Computed values

## In2PSb in P21/m, (010) surface plane, 5.5 Å film
r²SCAN results
specific surface energy: 0.43 J m-2

## Ti5Ge in Cmmm, (100) surface plane, 3.9 Å film
DFT-LDA results
remark: doubtful: it includes the strain energy of another functional's geometry
specific surface energy: 1.96 J m-2

## V2Ru3Ge2 in R3m, (11-20) surface, 6.2 Å film
GGA-PBEsol results
specific surface energy: 2.30 J m-2

## Zn3Ni2Pd2 in R-3m, (001) surface plane, 12.0 Å film
r²SCAN results
remark: doubtful: it includes the strain energy of another functional's geometry
specific surface energy: 1.78 J m-2

## NiPt2Fe3 in C2/m, (100) surface plane, 12.8 Å film
PET-OMat-S (machine-learned potential) results
specific surface energy: 1.49 J m-2

## CuAg2Mg in I4/mmm, (100) surface plane, 10.0 Å film
HSE03 results
remark: doubtful: it includes the strain energy of another functional's geometry
specific surface energy: 0.97 J m-2

## Al3RuNb2 in P63/mmc, (10-10) surface plane, 8.9 Å film
MACE-MPA-0 (machine-learned potential) results
specific surface energy: 1.75 J m-2

## Ag2Pt in P2/m, (100) surface plane, 20.8 Å film
HISS results
remark: doubtful: it includes the strain energy of another functional's geometry
specific surface energy: 1.01 J m-2

## MnScGe in P-62m, (10-10) surface plane, 5.6 Å film
SevenNet-l3i5 (machine-learned potential) results
specific surface energy: 1.54 J m-2

## Pb3SeTe2 in Pmmn, (100) surface, 4.5 Å film
r²SCAN results
specific surface energy: 0.21 J m-2

## PtRh2 in Pnma, (100) surface plane, 5.4 Å film
AM05 results
remark: doubtful: it includes the strain energy of another functional's geometry
specific surface energy: 2.89 J m-2

## Co6NbTa6 in R-3m, (10-11) surface plane, 12.6 Å film
HSE results
remark: doubtful: it includes the strain energy of another functional's geometry
specific surface energy: 3.25 J m-2

## CsCNSe in Pnma, (010) surface plane, 6.3 Å film
WC results
remark: doubtful: it includes the strain energy of another functional's geometry
specific surface energy: 0.10 J m-2

## RuBaP in P4/nmm, (101) surface plane, 3.7 Å film
MACE-MPA-0 (machine-learned potential) results
specific surface energy: 0.72 J m-2

## LaAg3Sb2 in P-3m1, (10-10) surface, 8.0 Å film
mBEEF results
remark: doubtful: it includes the strain energy of another functional's geometry
specific surface energy: 0.72 J m-2

## Mo3TaTi2 in P4mm, (110) surface plane, 4.4 Å film
EAM (force field) results
specific surface energy: 1.83 J m-2

## TiCoScSi2 in C2/m, (010) surface plane, 7.7 Å film
HSE03 results
remark: doubtful: it includes the strain energy of another functional's geometry
specific surface energy: 2.40 J m-2

## Ni6MgGe6 in P6/mmm, (10-11) surface plane, 3.8 Å film
DFT-LDA results
remark: doubtful: it includes the strain energy of another functional's geometry
specific surface energy: 1.43 J m-2

## Y8IrZn2 in C2/m, (110) surface, 9.6 Å film
HSE results
remark: doubtful: it includes the strain energy of another functional's geometry
specific surface energy: 1.03 J m-2

## Mg2C in Fm-3m, (110) surface plane, 15.3 Å film
PBEsol+D3(BJ) results
remark: doubtful: it includes the strain energy of another functional's geometry
specific surface energy: 1.89 J m-2

## In8Se in I4/mmm, (100) surface plane, 11.3 Å film
r²SCAN results
specific surface energy: 0.32 J m-2

## ScGe2 in Cmcm, (001) surface plane, 5.7 Å film
MACE-MPA-0 (machine-learned potential) results
specific surface energy: 1.15 J m-2

## SnInAu2Ba in I-4m2, (100) surface plane, 6.9 Å film
PET-OMat-S (machine-learned potential) results
specific surface energy: 0.54 J m-2

## Cr6Ta7 in R-3m, (10-11) surface plane, 12.6 Å film
GGA-PBEsol results
specific surface energy: 3.29 J m-2

## Cr2Ti2CN3 in R-3m, (11-20) surface plane, 4.4 Å film
MACE-MPA-0 (machine-learned potential) results
specific surface energy: 2.49 J m-2

## TiZr2N in Immm, (100) surface plane, 9.9 Å film
BEEF-vdW results
remark: doubtful: it includes the strain energy of another functional's geometry
specific surface energy: 2.21 J m-2

## Cd2PbSeTe2 in Cm, (010) surface plane, 4.5 Å film
r²SCAN+SOC results
remark: doubtful: it includes the strain energy of another functional's geometry
specific surface energy: 0.22 J m-2

## Ga4Ba3Si2 in C2/m, (110) surface plane, 16.2 Å film
PET-OMat-S (machine-learned potential) results
specific surface energy: 0.65 J m-2

## InMg6Ba2 in C2/m, (100) surface plane, 5.3 Å film
r²SCAN+D3(BJ) results
specific surface energy: 0.61 J m-2

## MAX-phase GaV2C, (10-10) surface plane, 10.0 Å film
r²SCAN results
specific surface energy: 3.09 J m-2

## RaSb2O6 in P-31m, (10-11) surface plane, 11.0 Å film
PET-MAD-S 1.6+D3(BJ) (machine-learned potential) results
specific surface energy: 1.00 J m-2

## CdCu2GeS3Se in Cm, (010) surface plane, 7.8 Å film
DFT-LDA results
remark: doubtful: it includes the strain energy of another functional's geometry
specific surface energy: 0.73 J m-2